PBEsol ΔSCF on HSE06 geometries gives a Si atom (bonded to 1 O at 1.64 Å, 2 C at 1.90 to 1.98 Å and 1 Si at 2.40 Å; 1.9 Å from the defect's centre; 0.6 Å into the 4H-SiC from the interface at the Si face (0001) of 4H-SiC) at a C vacancy (charge -2; 1.3 Å into the 4H-SiC from the interface at the Si face (0001) of 4H-SiC) in a stack of SiO2 on polar 4H-SiC surfaces (remark: atoms' shifts narrowly missed their lab check; one small model of the interface; the frozen core made Si's shifts 12% too large in test molecules) a XPS binding-energy shift of Si 2p from the same atom's defect-free value of -1.80 eV, a Si 2p chemical shift due to initial-state effects, relative to the same atom in the defect-free system of -1.48 eV and a final-state contribution to the Si 2p core-level shift relative to the same atom without the defect of -0.32 eV.